{"formula": "BaMnSO", "sg": "P2₁/m", "case": "+2% biaxial strain in the (010) plane", "xc": "HSE06", "calculated E_gap [eV]": 3.19}
{"formula": "rock-salt TaC", "case": "+0.75% shear strain between [001] and [110]", "xc": "PBEsol", "calculated E_gap [eV]": 0.00}
{"formula": "potassium rubidium silver selenide (KRb₃Ag₄Se₄)", "sg": "I4mm", "case": "+5.4% shear strain between [001] and [110]", "xc": "HSE06", "calculated E_gap [eV]": 1.38}
{"formula": "Ge₅Si₂C", "sg": "P3m1", "case": "-1.5% uniaxial strain along [11-20]", "xc": "r2SCAN", "calculated E_gap [eV]": 0.00}
{"formula": "strontium calcium aluminum nitride (Sr₂CaAlN₃)", "sg": "P4/mmm", "xc": "HSE06", "calculated E_gap [eV]": 0.00}
{"formula": "iridium tin selenide (IrSnSe₄)", "sg": "C2/m", "case": "+1.6% biaxial strain in the (100) plane", "xc": "LDA", "calculated E_gap [eV]": 0.00}
{"formula": "SrCdAsI", "sg": "R3̄m", "case": "-2% biaxial strain in the (0001) plane", "xc": "CAM-B3LYP", "remark": "doubtful: the k-mesh, or the interpolation on it, may be too coarse", "calculated E_gap [eV]": 4.77}
{"formula": "gallium chloride (GaCl)", "sg": "C2/m", "xc": "LDA", "calculated E_gap [eV]": 0.18}
{"formula": "Cs6AgAu3I2", "sg": "I4mm", "xc": "r2SCAN", "calculated E_gap [eV]": 1.32}
{"formula": "BiN2F5", "sg": "Immm", "xc": "DSH+SOC", "calculated E_gap [eV]": 7.88}
{"formula": "Ag₂AlBS₄", "sg": "I4̄", "case": "+1.5% biaxial strain in the (001) plane, other dimensions held", "xc": "HSE06", "calculated E_gap [eV]": 3.13}
{"formula": "intermetallic TaNbPt", "sg": "Fmmm", "xc": "r2SCAN", "calculated E_gap [eV]": 0.00}
{"formula": "Al₄NP₂As", "sg": "Cm", "case": "on the lattice of Ga4NP2As", "xc": "PBEsol", "calculated E_gap [eV]": 0.15}
{"formula": "bismuth selenide (Bi₂Se₃)", "sg": "P2₁/m", "xc": "CAM-B3LYP", "calculated E_gap [eV]": 3.77, "experimental value": "Bi2Se3 (phase not stated): band gap 0.3 eV (direct)"}
{"formula": "monoclinic Ga₂S₃", "sg": "Cc", "case": "+1.2% biaxial strain in the (001) plane", "xc": "AM05", "calculated E_gap [eV]": 1.83, "experimental value": "unstrained Ga2S3 (Cc): band gap 2.8 eV"}
{"formula": "CsNbI6", "sg": "R-3m", "xc": "HSE06", "calculated E_gap [eV]": 1.33}